| formula | symmetry | method | remark | formation energy [eV/atom] |
|---|---|---|---|---|
| ZnGa2Se4 | P-42m | PET-OMat-S (machine-learned potential) | - | -0.64 |
| AsInN2Ti4 | P-6m2, No. 187 | PET-OMat-S (machine-learned potential) | - | -1.20 |
| Au2GaLuS4 | I-4, No. 82 | PBEsol | - | -0.69 |
| AlGaZr | P4/nmm, No. 129 | LAK | doubtful: it includes the strain energy of another functional's geometry | -0.55 |
| NPdTi2 | R3m, No. 160 | PET-OMAD-S (machine-learned potential) | - | -1.31 |
| ordered Rb0.5Cs0.5InSe2 | P-6m2, No. 187 | PET-OMAD-S (machine-learned potential) | - | -0.83 |
| CdGeSe4Zn | I-4, No. 82 | PET-MAD-S 1.6 (machine-learned potential) | - | -0.60 |
| lanthanum sulfofluoride (LaSF) | P6_3/mmc, No. 194 | r²SCAN | - | -3.44 |
| Mo2TaTi | F-43m, No. 216 | HSE06 | doubtful: it includes the strain energy of another functional's geometry | -0.02 |
| Pb3S2Te | P-3m1 | WC | doubtful: it includes the strain energy of another functional's geometry | -0.54 |
| Zn4Al | Cmmm | GAM | doubtful: it relaxed to a cell whose proportions differ from the given one's by over 8% | 0.26 |
| C6NbTa5 | P-3m1, No. 164 | PBEsol | - | -0.68 |
| ordered In0.8Ga0.2Sb | R3m, No. 160 | revTPSS | doubtful: it includes the strain energy of another functional's geometry | -0.03 |
| HfNb2O8Sr | P-3m1, No. 164 | TM | - | -2.96 |
| In2SnTe5 | P1 | PET-MAD-S 1.6 (machine-learned potential) | - | -0.29 |
| AgCuRuTa | Pmmm, No. 47 | MACE-MPA-0 (machine-learned potential) | - | 0.12 |